Simulation summary

formula & case & theory & remark & result \\
\hline
dissociation step *Ru(CO)5 → *Ru(CO)4 + *CO on H/Ru(0001) with 10.1 H atoms per nm² already on the surface & surface cell area 1.59 nm² & harmonic transition-state theory on RPBE//rev-vdW-DF2 & a ligand is bound by another atom than usual; an adsorbed state may be short-lived; it may split as it lands; the search may have missed a lower arrangement of the layer; may be too fast, as any rise to the separated fragments isn't counted & log10 k_fwd (s⁻¹) at 200 °C 13.0; log10 k_fwd (s⁻¹) at 300 °C 13.1; log10 k_fwd (s⁻¹) at 400 °C 13.1 \\
surface reaction CF3C(O)2CC(CF3)O_ads → CC(CF3)O_ads + CF3C(O)O_ads over Ir(100) & - & harmonic transition-state theory on RPBE//rev-vdW-DF2 & - & log10 k_fwd (s⁻¹) at 200 °C 10.4; log10 k_fwd (s⁻¹) at 300 °C 10.9; log10 k_fwd (s⁻¹) at 400 °C 11.3; log10 of the reverse rate coefficient in s⁻¹ per surface site at 300 °C, for unit coverages of the reacting species -2.5 \\